DFT results

crystal; symmetry; functional; result
Cs3RbK2H6; C2/m; r2SCAN+rVV10; "K quadrupolar coupling constant CQ (absolute value) 1.34 MHz; K NQR frequency ν_NQR (highest line) 0.669 MHz"
Sr2Ni2Ge; R-3m, No. 166; r2SCAN+rVV10; "Ni quadrupolar coupling constant CQ (absolute value) 15.6 MHz; Ni NQR frequency ν_NQR (highest line) 7.81 MHz; principal EFG component Vzz at the Ge site 12.3 ×10²¹ V/m²; quadrupole asymmetry parameter for germanium 0.00; Ge quadrupolar coupling constant CQ (absolute value) 58.1 MHz; Ge NQR frequency ν_NQR (highest line) 9.68 MHz"
Tl6SBr4; P4/mnc, No. 128; r2SCAN+rVV10; "Br quadrupolar coupling constant CQ (absolute value) 21.1 MHz; Br NQR frequency ν_NQR (highest line) 11.5 MHz"
Cs2OsBr2F4; Fmmm, No. 69; r2SCAN+rVV10; "Br quadrupolar coupling constant CQ (absolute value) 272 MHz; Br NQR frequency ν_NQR (highest line) 137 MHz"
SrAl2SnS6; C2/c; r2SCAN+rVV10; "Al quadrupolar coupling constant CQ (absolute value) 1.45 MHz; Al NQR frequency ν_NQR (highest line) 0.406 MHz; principal EFG component Vzz at the Sn site 4.79 ×10²¹ V/m²; quadrupole asymmetry parameter for tin 0.96"
CaAsSe3; P21/c, No. 14; r2SCAN+rVV10; "As quadrupolar coupling constant CQ (absolute value) 4.88 MHz; As NQR frequency ν_NQR (highest line) 2.81 MHz"
K2ZrV2O8; P-3; r2SCAN; "Zr quadrupolar coupling constant CQ (absolute value) 3.11 MHz; Zr NQR frequency ν_NQR (highest line) 0.934 MHz; principal EFG component Vzz at the V site 0.078 ×10²¹ V/m²; quadrupole asymmetry parameter for vanadium 0.00; V quadrupolar coupling constant CQ (absolute value) 0.098 MHz; V NQR frequency ν_NQR (highest line) 0.021 MHz"
CaMg14CoO16; Pmmm; r2SCAN+U; "Co quadrupolar coupling constant CQ (absolute value) 105 MHz; Co NQR frequency ν_NQR (highest line) 21.8 MHz"
Sr2RuRhGe2; P-4m2, No. 115; r2SCAN; "Ru quadrupolar coupling constant CQ (absolute value) 21.1 MHz; Ru NQR frequency ν_NQR (highest line) 6.32 MHz; principal EFG component Vzz at the Rh site 3.35 ×10²¹ V/m²; quadrupole asymmetry parameter for rhodium 0.00; principal EFG component Vzz at the Ge site -2.02 ×10²¹ V/m²; quadrupole asymmetry parameter for germanium 0.07"
La3ZnO; Cmcm, No. 63; r2SCAN+rVV10; "O quadrupolar coupling constant CQ (absolute value) 0.163 MHz; O NQR frequency ν_NQR (highest line) 0.049 MHz"
SrHfCu10; Pmmm, No. 47; r2SCAN; "Hf quadrupolar coupling constant CQ (absolute value) 1518 MHz; Hf NQR frequency ν_NQR (highest line) 317 MHz"
C10H12N2O6SZn; C2/c; r2SCAN+rVV10; "Zn quadrupolar coupling constant CQ (absolute value) 23.4 MHz; Zn NQR frequency ν_NQR (highest line) 6.94 MHz; principal EFG component Vzz at the S site -0.93 ×10²¹ V/m²; quadrupole asymmetry parameter for sulfur 0.65; S quadrupolar coupling constant CQ (absolute value) 1.56 MHz; S NQR frequency ν_NQR (highest line) 0.832 MHz"
SrCaZr2O6; Cmmm, No. 65; r2SCAN; "Ca quadrupolar coupling constant CQ (absolute value) 4.15 MHz; Ca NQR frequency ν_NQR (highest line) 0.831 MHz; principal EFG component Vzz at the Zr site 2.03 ×10²¹ V/m²; quadrupole asymmetry parameter for zirconium 0.51; Zr quadrupolar coupling constant CQ (absolute value) 8.65 MHz; Zr NQR frequency ν_NQR (highest line) 2.48 MHz"
TlSrIO6; P-31c, No. 163; r2SCAN; "O quadrupolar coupling constant CQ (absolute value) 8.46 MHz; O NQR frequency ν_NQR (highest line) 2.40 MHz"
MgCrSi2O6; P21/c, No. 14; r2SCAN+U; "Cr quadrupolar coupling constant CQ (absolute value) 24.4 MHz; Cr NQR frequency ν_NQR (highest line) 12.2 MHz"
Sr2Cr2O7; C2/m, No. 12; r2SCAN+U; "Cr quadrupolar coupling constant CQ (absolute value) 13.8 MHz; Cr NQR frequency ν_NQR (highest line) 7.79 MHz"